Computed values

At the HSE06 level, a (110)-oriented surface of In2Se (space group C2/m) (7.8 Å slab) shows a DOS within ~0.2 eV of E_F of 0.203 states/eV per atom.
According to r2SCAN+rVV10, a P atom occupying a S lattice site (P_S) (site 2 of 4) in SnBi4S7 (space group P-3m1) (substitution level 1/21) has a cell parameter a of 4.019 angstrom, a c lattice constant of 22.06 angstrom, an average distance from the impurity site to the 3 nearest atoms of 2.699 angstrom and a relative change in mean atomic volume of -0.360 %.